Calculated properties

Within MACE-MPA-0 (machine-learned potential), BrCs6H4I (C2/m) is found to have a Hill-averaged shear modulus G_H of 6.43 GPa, a modulus of elasticity (Hill average) of 16.30 GPa, an ω_max(Γ) of the simulation cell of 608.9 cm-1, a mixing energy relative to Cs3H2Br and Cs3H2I in the P-3m1 structure of 2.128 meV per atom, a Poisson's ratio (Voigt–Reuss–Hill average) of 0.267 and a polycrystalline longitudinal elastic wave velocity v_l of 2.369 km s⁻¹.

Within SevenNet-l3i5 (machine-learned potential), AuNbTi (P4/nmm) (P = 8 GPa) (remark: without LO-TO splitting) is found to have an ω_max(Γ) of 226 cm-1.

Within r2SCAN+D3(BJ)-ATM, BaCaS2 (P63/mmc) is found to have a lowest optical phonon frequency at Γ (imaginary shown as negative) of 61.85 cm-1, a relative permittivity ε_r (electronic contribution, averaged over directions) of 4.653, a static refractive index n(0) averaged over directions of 2.157 and an optical anisotropy Δn (n_e − n_o) of 0.079.

Ta5Cr (P4/mmm) was studied in DFT-PBEsol, where its DOS near E_F (about ±0.2 eV) equals 1.214 states/eV per atom, its Hill-averaged shear modulus G_H equals 50.09 GPa, its modulus of elasticity (Hill average) equals 139.3 GPa, its elastic modulus C11 equals 313.5 GPa, its elastic modulus C12 equals 162.3 GPa and its elastic modulus C13 equals 168.6 GPa.

Within TASK, NaGaSbH (P3m1) is found to have a calculated E_gap of 1.96 eV.

HfZr2PbO8 (I-42m) was studied in DFT-r2SCAN, where its unit cell dimension a equals 5.136 angstrom, its c lattice constant equals 10.62 angstrom, its density equals 8.251 g/cc, its mean distance to the closest neighbouring atom equals 2.080 angstrom, its d_min(O–first shell) equals 2.076 angstrom and its distance from O to its farthest first-shell neighbor equals 2.103 angstrom.

CoV4Zn (P4/mmm) was studied in DFT-r2SCAN, where its formation energy per atom equals -0.01 eV per atom.

Within optB86b-vdW, LuO (P63/mmc) is found to have a DOS near E_F (about ±0.2 eV) of 0.294 states/eV per atom and an average Fermi velocity of 4.380 10⁵ m/s.

Within HSE12s, L10 PtV is found to have a DOS near E_F (about ±0.2 eV) of 0.454 states/eV per atom and an average Fermi velocity of 6.639 10⁵ m/s.

Within r2SCAN0, Br6CsSbSn (P312) is found to have a calculated E_g^dir of 4.165 eV.

N3Ti2Zr (I4/mmm) was studied in PET-OMAD-S (machine-learned potential), where its Hill-averaged shear modulus G_H equals 146.0 GPa, its modulus of elasticity (Hill average) equals 366.4 GPa, its elastic modulus C11 equals 447.2 GPa, its elastic modulus C12 equals 216.9 GPa, its elastic modulus C13 equals 102.1 GPa and its elastic modulus C33 equals 504.9 GPa.

K2SrTa2O7 (I4/mmm) (at 3 GPa) was studied in AK13, where its relative permittivity ε_r (electronic contribution, averaged over directions) equals 3.712, its static refractive index n(0) averaged over directions equals 1.927 and its optical anisotropy Δn (n_e − n_o) equals -0.117.